Task: estimate the r2SCAN+D3(BJ) result for 2H-TaSe2.
Answer: lattice parameter a 3.447 angstrom and unit cell dimension c 12.97 angstrom
Measurements on it find a = 3.42 Å (2H).

Q: What does HSE give for a thin film exposing the (11-20) face of Pd1 Se2 Sn1 (film thickness ~8 Å, plane indexed on the ordered lattice, Pb replacing the outermost Sn atoms)?
A: The work function φ is 4.3 eV.

Task: estimate the r2SCAN+rVV10 result for Te substituting for Al in AlN [F-43m] (1 in 27).
Answer: substitutional energy 9.8 eV

Task: estimate the DFT-LDA result for monoclinic Ir1 K2 O4 (001) [C2/m, monoclinic] (slab thickness = 5.8 Å).
Answer: density of states N(E) averaged over approximately EF ± 0.2 eV 0.669 states/eV per atom

Q: What does r2SCAN+D3(BJ) give for Ti2F3I3 [Amm2] (remark: doubtful)?
A: The lattice parameter b is 9.868 angstrom.

Q: What does HSE give for Ni3W [Pm-3m]?
A: The total magnetic moment per atom is 0.5 Bohr magnetons per atom.

Task: estimate the GGA-PBEsol result for PoSe3 [Im-3m].
Answer: mean atomic volume 25 Å3/atom

Task: estimate the GGA-PBEsol result for Bi substituting for Si (next to 5 Si, 4 Ta and 1 W) in TaWSi4 [C2/m] (1 in 24).
Answer: substitutional energy 3.3 eV

Task: estimate the GGA-PBEsol result for Cu substituting for Ni (site 1 of 3) in IrCo10Ni3 [P3m1] (16.7% Cu).
Answer: lattice parameter a 2.504 angstrom, unit cell dimension c 27.95 angstrom, mean dopant-site bond length (CN = 12) 2.514 angstrom and atomic volume change ΔΩ/Ω0 0.276 %

Q: What does r2SCAN+SOC give for tetragonal Mo3 Nb1 W1 (110) [I4mm, tetragonal] (slab thickness = 4.5 Å) (remark: doubtful: it includes the strain energy of another functional's geometry)?
A: The γ_surf is 3.0 J/m^2.

Task: estimate the HSE result for substitutional yttrium on the calcium site in orthorhombic Ca2 Cu1 O3 [Immm, orthorhombic] (25% Y doping).
Answer: density of states N(E) averaged over approximately EF ± 0.4 eV 0.197 states/eV per atom

Q: What does r²SCAN give for a neutral Sb-on-Ru antisite in HfRuSb [F-43m] (24-atom cell)?
A: The density of states N(E) averaged over approximately EF ± 0.4 eV is 0.419 states/eV per atom.